DFT results

1. SiO2(101) (α-cristobalite, 4.9 single silanols/nm²), band of the O-H stretch of hydrogen-bonded OH bonded to Si (one mode per cell) at the reacting site before the step O-Hf(OMe)3* + H2S → O-Hf(OMe)2(SH)* + MeOH (earlier: Hf(OMe)4 monomer binds at O-H and loses OMe as MeOH), simulation cell of 1.6 nm²: r2SCAN+rVV10 average length of the stretching bonds 0.981 angstrom, longitudinal interatomic force constant (Cartesian IFC) of the bond 40.6 eV/Å², d(H···O) 1.81 angstrom